Calculated properties

Compound  Symmetry  Case  Functional  Result  experimental value
cubic B₃Ba₄N₆Na  No. 229  -  r²SCAN+U ΔSCF, scaled to measurement  est. first 4f-to-5d transition energy of Ce(III) in absorption 2.66 eV  -
monoclinic GeLiN₃Si  No. 9  -  r²SCAN+rVV10  heat of formation -0.88 eV per atom  -
monoclinic Ba₂Ca₃N₆Si₂  No. 15  -  DFT-r2SCAN  density 4.21 g/cm³; E_hull (compound itself excluded from the hull) -3 meV/atom; atomization energy per atom 4.99 eV per atom  -
InS  P63/mmc  -  r²SCAN+rVV10  density 4.61 g/cm³; E_hull (compound itself excluded from the hull) 13 meV/atom; atomization energy per atom 3.55 eV per atom  InS (Pnnm): density 5.18 g/cm³
TaRhPt  Pnma  (100) surface  DFT-r2SCAN  vacuum work function 4.81 eV  -
orthorhombic InSr₇  No. 62  -  DFT-r2SCAN  heat of formation -0.16 eV per atom  -
Ti2V4Ge3C4  P-6m2  -  DFT-r2SCAN  maximum atomic magnetic moment μ_max 0.43 μ_B; saturation magnetisation μ_0M_s 0.00 T; absolute spin polarisation at the Fermi level 0.00 %  -
orthorhombic GaLaPd  No. 62  -  DFT-r2SCAN  heat of formation -0.89 eV per atom  -
hexagonal SeTe₂  No. 186  -  r²SCAN+rVV10  heat of formation 0.04 eV per atom  -
orthorhombic Br₂S₂Ta  No. 70  -  DFT-r2SCAN  heat of formation -0.94 eV per atom  -
GeAs  C2/m  -  DFT-r2SCAN  heat of formation -0.06 eV per atom  -
rhombohedral F₂₄MoP₇Pt₂(02-21) slab  No. 160  -  r²SCAN+rVV10  surface formation energy 0.14 J/m2  -